Crystal  Space group  Theory  Formation energy [eV/atom]
Ba2In2O5  Pmm2  r²SCAN  -2.26
orthorhombic CaPdSi  Pnma, #62  r²SCAN  -0.77
SrMgGe2O6  C2/c  r²SCAN  -2.34
orthorhombic CaYAgTeSe2  Cmcm, #63  r2SCAN+rVV10  -1.55
BaZnGa2Al  I-4m2  r²SCAN  -0.42
monoclinic Ca2AlRhO6  C2/m, #12  r²SCAN  -2.42
La2IrAgAl  P21/m  r²SCAN  -0.58
triclinic C20H24CdCl2N4O10  P-1, #2  r2SCAN+rVV10  -0.17
Sr5TaN5  Pbcm  r²SCAN  -1.13
orthorhombic ZrNbAs  Pmmn, #59  r²SCAN  -0.93
monoclinic Ca2Pd3Si2  C2/m, #12  r²SCAN  -0.78
tetragonal ordered LaPt2Ge0.5Si1.5  P-4m2, #115  r²SCAN  -1.15
monoclinic Sr4AuSn  C2/c, #15  r²SCAN  -0.58
tetragonal CrNi9Cu2  P4/mmm, #123  r²SCAN  0.04
orthorhombic NaNbON  Pbcm, #57  r²SCAN  -1.71
Ba2EuMoO6  Fm-3m  r²SCAN  -2.91
orthorhombic Zr2Pd8Si  Immm, #71  r²SCAN  -0.72
orthorhombic Ni3Bi2  Ibam, #72  r²SCAN  0.11
ZrW5Mo6  Immm  r²SCAN  -0.02
orthorhombic YCoS3  Pnma, #62  r²SCAN  -1.39
tetragonal Rb2TlBiO4  I-4, #82  r²SCAN  -1.19
tetragonal Pt5AuSi  P4/mmm, #123  r²SCAN  -0.30
tetragonal VNi6Sn  P4/mmm, #123  r²SCAN  -0.17
hexagonal La2Mg6Ge3  P-62m, #189  r²SCAN  -0.49